Calculated properties

Task: estimate the result of a mean-field microkinetic model on optB88-vdW//rev-vdW-DF2 (worse than guessing on published processes) for thermal ALD of Rh on Rh(100) from Rh(acac)(cod), then HCOOH (doses: 10 Pa for 2 s then 100 Pa for 10 s, with 5 s purges, acac: acetylacetonate, cod: 1,5-cyclooctadiene) (remark: this model missed its lab check; the model has no sink for the precursor's carbon, so any that stays limits growth; near this end, the cycles swing, perhaps falsely, and their mean is taken).
Answer: lowest temperature of the ALD window (scanned from 50 to 400 °C) 375 °C

Task: estimate the result of a mean-field microkinetic model on r2SCAN+rVV10//rev-vdW-DF2 (worse than guessing on published processes) for thermal ALD of Ru on Ru(0001) from Ru(dmpd)2, then HCOOH (doses: 10 Pa for 2 s then 100 Pa for 10 s, with 5 s purges, dmpd: 2,4-dimethylpentadienyl) (remark: this model missed its lab check; the model has no sink for the precursor's carbon, so any that stays limits growth).
Answer: lowest temperature of the ALD window (scanned from 50 to 400 °C) 400 °C

Task: estimate the result of a mean-field microkinetic model on rev-vdW-DF2 (worse than guessing on published processes) for thermal-mode ALD W on W(110) (precursor: W(CH3)6, co-reactant: HCOOH) (doses: 10 Pa for 2 s then 100 Pa for 10 s, with 5 s purges) (remark: this model missed its lab check; the model has no sink for the precursor's carbon, so any that stays limits growth; saturation is unsure, as dense layers rebuild the surface; rests on which adsorbates are assumed to crowd each other; the precursor may go on decomposing, so the real window may end far lower; the film may be impure).
Answer: lowest temperature of the ALD window (scanned from 50 to 400 °C) 400 °C